RPBE//rev-vdW-DF2 run on SiHCl₃* → SiHCl₂* + Cl* on Mo-precovered, Si-terminated tetragonal MoSi₂(112) (19.4 Mo/nm²), slab area 1.24 × 10⁻¹⁴ cm² per cell (remark: not checked against measurements; an adsorbed state may be short-lived; it may split as it lands; the surface itself rearranges; the layer rearranges into a lower form than its reference; a pose with a barely broken bond is lower) finished: reaction energy E_rxn, non-interacting separate adsorbates = -3.24 eV
RPBE//rev-vdW-DF2 run on CCCHCHO* → CCCHCO* + H* on Rh(100) (remark: not checked against measurements) finished: reaction energy E_rxn, non-interacting separate adsorbates = -0.05 eV
r2SCAN+rVV10 run on Al₃O₃N in non-crystalline form, reaction Al-N + NH3 → Al-NH2 + H-N of one molecule with one Al-N bond, at one 1.88 Å bond picked for a low transition state and for a low product, with the attacked Al bonded to 4 O and 1 N, and the leaving N to 4 Al at angles of 89°, 109° and 110° to the bond (remark: this method missed its lab check on reaction energies; a learned potential made the glass; other bonds change too; the search is unsure in glasses with a metal; the attacked bond doesn't fully break) finished: energy of reaction from the separated gas molecule and glass, negative when energetically favored = -1.05 eV
RPBE//rev-vdW-DF2 run on the reaction HCO* → CO* + H* on Al/Ru-terminated RuAl(110) (remark: not checked against measurements) finished: reaction energy E_rxn, non-interacting separate adsorbates = -1.16 eV
rev-vdW-DF2//r2SCAN+rVV10 run on otherwise clean GaN(101̄0) surface, reaction SiH4(g) + NH2* → NH(SiH3)* + H2(g) (exchange with a surface group; the molecule's Si atom gives one of its own H atoms to the leaving group, and takes the surface's) at a surface Ga atom, H on an adjacent N, 1.32 nm² surface cell (remark: not checked against measurements; other bonds change too; the reference surface relaxed to a lower form; the surface rearranged as it relaxed) finished: overall reaction energy, from separated reactants to separated products = -1.30 eV, energy of reaction from isolated reactants to adsorbed products, before any product desorbs = -1.37 eV, desorption energy of the gas-phase product = 0.07 eV
rev-vdW-DF2 run on the reaction CHC(O)CCHCHC* → CCHCHCCO* + CH* on Pt(111) (remark: not checked against measurements) finished: reaction energy E_rxn, non-interacting separate adsorbates = -0.73 eV
HSE06-D3(BJ)//r2SCAN+rVV10 run on bare siloxane-terminated α-quartz SiO₂(0001), reaction H2 → H* + H* (dissociative adsorption), simulation box cross-sectional area: 1.44 nm2 (remark: not checked against measurements; another bond may react more easily; may be largely strain) finished: ΔE from reactants at infinite separation to product = 2.37 eV
r2SCAN+rVV10//rev-vdW-DF2 run on the reaction SiCl3N(CH3)2* → SiCl2N(CH3)2* + Cl* on Si-terminated Mo5Si3(110) (remark: not checked against measurements) finished: reaction energy E_rxn, non-interacting separate adsorbates = -1.61 eV
HSE06-D3(BJ)//r2SCAN+rVV10 with a CCSD(T) cluster correction run on 4H-SiC(0001̄) with every top-layer C atom bearing a single H, etch step (*Si)3CH + Cl(g) → (*Si)3C• + HCl(g) (Cl• taking H), periodic surface cell, 0.98 nm² in area (remark: not checked against measurements; on the hexagonally stacked one of this polytype's two terraces; without the halogen atom's spin-orbit coupling) finished: net reaction energy including product desorption, relative to the separated reactants = 0.02 eV
r2SCAN+rVV10//rev-vdW-DF2 run on surface reaction CH₃OH(ads) → CH₂OH(ads) + H(ads) on Ru(101̄5) precovered with 1.8 ethylcyclopentadienyl groups per nm², slab area 1.69 × 10⁻¹⁴ cm² per cell (remark: not checked against measurements) finished: reaction energy E_rxn, non-interacting separate adsorbates = -0.53 eV
rev-vdW-DF2//r2SCAN+rVV10 run on diamond (110) face with all other surface sites capped by H atoms, reaction SiH2(g) → SiH2* (addition to dangling bonds; the Si atom bridges the two sites) at two bonded surface atoms (bare C and bare C), slab model with a 1.07 nm² lateral cell (remark: not checked against measurements; a structure isn't fully relaxed) finished: overall reaction energy, from the separated reactants to the product = -3.02 eV
rev-vdW-DF2 run on the reaction cyclo[C(CHCH)CCCHCH]* → CHCHCCHCHCC* on Al-terminated NiAl(100) (remark: not checked against measurements) finished: reaction energy E_rxn, non-interacting separate adsorbates = 0.37 eV
r2SCAN+rVV10//rev-vdW-DF2 run on reaction Al(Me-amd)(CH3)* → Al(Me-amd)* + CH3* on Al/Cu-terminated θ-CuAl2(101), Me-amd: N,N'-dimethylacetamidinate (remark: this method puts whole depositions too far uphill) finished: reaction energy E_rxn, non-interacting separate adsorbates = 0.04 eV
r2SCAN+rVV10 run on Si(111), with one F on each top Si atom, etch step (*Si)2SiF2 + Cl(g) → (*Si)SiClF2 + *Si• (Cl• breaking the Si-Si back bond; once the site has reacted with 1 F2), 1.15 nm² cell (remark: not checked against measurements; an adsorbed atom starts beneath the surface; its electronic state is in doubt; without the halogen atom's spin-orbit coupling) finished: reaction energy ΔE_r from the isolated reactants to the product = -2.39 eV
PBE0-D3(BJ) on r2SCAN+rVV10 geometries run on Zr₂Al₂O₇ in non-crystalline form, reaction Al-O + H2 → Al-H + H-O of one molecule with one Al-O bond, at one 1.86 Å bond between the attacked Al (bonded to 5 O) and the leaving O (bonded to 2 Al and 2 Zr, at 90°, 132° and 140° to the bond), selected for its low transition state (remark: the same calculation in r2SCAN+rVV10 missed its lab check on reaction energies; a learned potential made the glass; other bonds change too; the search is unsure in glasses with a metal) finished: energy of reaction from the separated gas molecule and glass, negative when energetically favored = 0.55 eV
RPBE//rev-vdW-DF2 run on reaction Ir(EtCp)(cod)* + O* → Ir(EtCp)* + cyclo[CH(O)CH2CH2CHCHCH2CH2CH]* on Ir(211), cod: 1,5-cyclooctadiene (remark: this method puts whole depositions too far uphill; an adsorbate's ring lies on the surface, and has nearly left its metal) finished: reaction energy E_rxn, non-interacting separate adsorbates = -1.31 eV
optB88-vdW//rev-vdW-DF2 run on reaction OH* → H* + O* on Ni-terminated δ-Ni2Si(100) (axes b < a < c) precovered with 13.4 Si per nm², slab area 1.05 × 10⁻¹⁴ cm² per cell (remark: not checked against measurements; the surface itself rearranges) finished: reaction energy E_rxn, non-interacting separate adsorbates = -0.82 eV
RPBE//rev-vdW-DF2 run on reaction Al(CH₃)₂ClI* → Al(CH₃)ClI* + CH₃* on Al-terminated D0₂₃-ZrAl₃(110) (remark: this method puts whole depositions too far uphill) finished: reaction energy E_rxn, non-interacting separate adsorbates = -0.27 eV
HSE06-D3(BJ)//r2SCAN+rVV10 run on otherwise bare GaAs(001)-c(4×4)α surface, reaction C2H5* + H* → C2H6(g) (recombinative desorption) at the two atoms of one dimer (Ga-C2H5 and As-H), middle dimer in its block, cell area 1.28 nm² (remark: not checked against measurements; the surface rearranged as it relaxed) finished: reaction energy to the separated products = -0.11 eV, ΔE_r to the adsorbed product state, prior to desorption = -0.44 eV, desorption energy of the gas-phase product = 0.34 eV
r2SCAN+rVV10//rev-vdW-DF2 run on the reaction Hf(MeCp)2* + H* → Hf(MeCp)* + MeCpH* on Si-terminated HfSi(210) (axes b < c < a), MeCpH: 1-methylcyclopentadiene (remark: this method puts whole depositions too far uphill) finished: reaction energy E_rxn, non-interacting separate adsorbates = 0.60 eV
HSE06-D3(BJ)//r2SCAN+rVV10 run on (2×1)-reconstructed Si₀.₅Ge₀.₅(100) surface with each dimer atom terminated by one hydrogen atom, etch step F2(g) → F (on a further Ge and a further Si) + F (on the site's own Si), with the surface's Ge-Si parted (the first reaction of F2 near the Si-Ge dimer bond of (*GeH)(*Si)2SiH), at a site with one Si that starts bonded to H at 1.49, Si at 2.35, Si at 2.36 and Ge at 2.46 Å, 1.22 nm² cell (remark: not checked against measurements; one random arrangement of the alloy) finished: energy of the product state with respect to the non-interacting reactants = -5.66 eV
rev-vdW-DF2 run on reaction Zr(CH3O)(MeCp)2(CH3)* + H* → Zr(CH3O)(MeCp)2* + CH4* on Si-terminated ZrSi2(021) (axes c < a < b) (remark: this method puts whole depositions too far uphill) finished: reaction energy E_rxn, non-interacting separate adsorbates = -0.37 eV
optB88-vdW//rev-vdW-DF2 run on the reaction SiCl2F2* → SiClF2* + Cl* on Co/Si-terminated CoSi2(110) (remark: not checked against measurements) finished: reaction energy E_rxn, non-interacting separate adsorbates = -0.77 eV
RPBE//r2SCAN+rVV10 run on Ge(110) with a single fluorine atom chemisorbed on each first-layer germanium atom, etch step (*Ge)GeF3 + *Ge-F → *Ge + *Ge + GeF4(g) (GeF4 leaving, with a neighbour's F; once the site has reacted with 2 F2), simulation box with 1.36 nm² in-plane area (remark: not checked against measurements; may include the relief of strain in an etched pit; other bonds change too) finished: energy change to the adsorbed products prior to desorption = -0.06 eV